RPBE on rescaled r²SCAN geometries gives P trapped at a vacancy of Si in TaSi2 in P6222 (remark: not checked against measurements) a base-10 logarithm of the number of vacancies per host atom needed to bind half of the phosphorus atoms at 100 °C of -78.1, a base-10 logarithm of the number of vacancies per host atom needed to bind half of the phosphorus atoms at 400 °C of -43.7 and a base-10 logarithm of the number of vacancies per host atom needed to bind half of the phosphorus atoms at 800 °C of -27.7. r²SCAN-D4//ωB97X-D3(BJ) gives the gas-phase protolysis TaH3Cp2 + HCOOH → TaH2(HCOO)Cp2 + H2 (remark: the same calculation in ωB97M-V missed its lab check on transition metals' reaction enthalpies) a ΔH of reaction at 298 K of -59.1 kJ mol⁻¹. r2SCAN predicts that a Ga vacancy with added 2 H near the interface of Al2O3 on As-terminated In0.5Ga0.5As(001) (in the In0.5Ga0.5As, 5.4 Å away from interface 1 with Al2O3, top (001) face, arsenic termination) (remark: one site in one model; the defect moves or rebonds away from this site; not checked against measurements) has a binding energy (positive if bound) relative to 2 separate atoms of interstitial H 9.1 Å into the In0.5Ga0.5As (Fermi level at the VBM of In0.5Ga0.5As) of 1.99 eV, a binding energy (positive if bound) relative to 2 separate atoms of interstitial H 9.1 Å into the In0.5Ga0.5As (Fermi level at mid-gap of In0.5Ga0.5As) of 2.38 eV and a binding energy (positive if bound) relative to 2 separate atoms of interstitial H 9.1 Å into the In0.5Ga0.5As (Fermi level at the CBM of In0.5Ga0.5As) of 2.76 eV. LAK with a full core hole on r²SCAN geometries predicts that an O atom (of a hydroxyl; neighbours In at 2.16 Å (which has 6 O), In at 2.45 Å (6 O); H at 0.970 Å; 0.97 Å from the defect) at interstitial H (charge +1; as a hydroxyl; nearest metals In at 2.5 Å, In at 2.7 Å, Ga at 3.0 Å, In at 3.2 Å and In at 3.3 Å) in amorphous mixed oxide of indium, gallium and zinc in the atomic proportions 1:4:1 (1 eV broadening, energies calibrated against the measured ZnO peak) (remark: not checked against measurements; a learned potential made the glass) has a maximum cross-section σ_max of the 1st of 2 O K-edge absorption peaks of 1.43 Mb and a cross section at the 2nd of 2 maxima in the O K-edge NEXAFS of 0.76 Mb. rev-vdW-DF2 gives AlH(CH3)I adsorbed on θ-CuAl2(101) (Al/Cu-terminated) (remark: this method missed its lab check) a ΔE_ads (negative for stable adsorption) of -1.65 eV and a formation energy relative to Al(s), CH4(g), HI(g) and H2(g) of -1.55 eV. r²SCAN on HSE06 geometries predicts that a Pt interstitial in 4H-CSi (4H polytype, charge +1, spin 1/2, about C1 symmetry, nucleus: C with 4 Si at 1.88 to 1.90 Å, 2.99 Å from the atom with the most spin) has an atomic spin population (Voronoi partitioning) of 0.036 electrons. r2SCAN predicts that P42/mnm SnO2 with [Se_O] = 1.7×10²¹ cm⁻³ (3.12% of O sites) (neutral dopant superlattice, lattice fixed at the undoped r2SCAN value, C_s site, without SOC) (remark: not checked against measurements; another form is close in energy, and other methods may prefer it) has a computed band center of the second-lowest in-gap dopant band relative to E_VBM of 0.74 eV, a computed E_min − E_VBM of the second-lowest impurity band in the gap of 0.70 eV, a computed E_top(second-lowest impurity band, in gap) − E_VBM of 0.78 eV, a filling of the second-lowest impurity band in the gap of 100 %, a Se character of the second-lowest impurity band in the band gap of 44 % and a localization on the atoms neighbouring Se of the second-lowest in-gap impurity band of 5 %. r²SCAN+rVV10 predicts that the reaction Cl(surface) + HF(g) → F(surface) + HCl(g) on Ge(100)-(2×1), with one Cl on each dimer atom, after replacing 6.3 Cl per nm² by F (1.28 nm² cell) (remark: this method missed its lab check on metals) has an average reaction energy from zero to this coverage of 0.34 eV and a mean energy of reaction for raising the coverage from 4.7 per nm² to this value of 0.35 eV.